## Sc₂HfSe₆ in P3̄1m
r²SCAN+rVV10 results
magnetic moment per atom: 0.0 μB/atom

## TaW2B in I41/amd
r2SCAN results
ΔHf: -0.4 eV per atom

## Cu13Mg3Co4Pt3Rh3O26 in R3, temperature: 300, grain: 50
Boltzmann equation in r²SCAN+U results
average lattice thermal conductivity at 300 K from the Boltzmann transport equation with r2SCAN+U: 26.34 W/m-K
lattice thermal conductivity along the least conductive direction at 300 K (BTE, r2SCAN+U): 23.95 W/m-K
ratio of κph along the most conductive direction to that along the least conductive (300 K, Boltzmann equation, r²SCAN+U): 1.30
mean phonon Γ/ω at 300 K (r2SCAN+U BTE): 0.81 %
average lattice thermal conductivity at 300 K for a grain size of 50 nm (r2SCAN+U): 6.0 W/m-K

## Ba2Bi2TiNb2O12 in R-3m
HSE06 results
calculated bandgap energy: 3.6 eV

## BiNbO4 in P2/c
HSE06, on the structure from r²SCAN+rVV10, of the electrons alone, at long wavelengths results
optical birefringence from the HSE06 hybrid functional: 0.262
n_HSE06: 2.424

## CdSbAs in I2₁2₁2₁, temperature: 600, bands: hse06, doping: 19
r²SCAN's bands fitted to HSE06's (with spin-orbit coupling) results
signed HSE06+SOC energy gap of the underlying bands (negative = overlap): 0.47 eV

## InAlSb₂ in I4̄2d
r²SCAN, of the electrons alone, at long wavelengths results
birefringence: 0.037
index of refraction (n): 3.467

## Zr₂WSiS₈ in P312
r²SCAN+rVV10 results
ΔHf: -1.2 eV per atom

## wolframite indium orthoniobate
r2SCAN results
bulk modulus B: 182 GPa
experimental value: bulk modulus 179 GPa (wolframite)

## Cu₁₃Mg₆Co₃RhSb₃O₂₆ in C2
r²SCAN+U results
Λ50 (r2SCAN+U phonon BTE, 300 K): 153.8 nm
orientation-averaged κph at 300 K with all elements monoisotopic (Boltzmann transport, r2SCAN with a Hubbard U correction): 18.97 W/m-K
four-phonon scattering fraction for heat-carrying modes at 300 K from the Boltzmann transport equation with r2SCAN+U: 10.6 %
normalised phonon thermal conductivity κph/κph,bulk at grain size d = 50 nm and T = 300 K (r2SCAN+U): 37 %

## Li₂BeGeS₄ in Pna2₁
r2SCAN results
max. principal κL (300 K, BTE, r2SCAN): 12.60 W/m-K

## Cs₂Zn₃SnTe₆ in C2/c, (112̄) surface
r²SCAN+rVV10 results
surface energy: 0.3 J m-2